Simulation summary

Compound & Symmetry & Theory & Remark & Result \\
\hline
HfZrSe4 & P2/m & r²SCAN+D3(BJ) & doubtful & polycrystalline Poisson's ratio ν (Hill average) 0.272 \\
Ta10Nb2Ru3 & Cm & DFT (PBEsol) & - & density of states N(E) averaged over approximately EF ± 0.4 eV 0.636 states/eV per atom; mixing energy relative to Nb₄Ru and Ta₄Ru in the R3̄m structure -15.55 meV per atom \\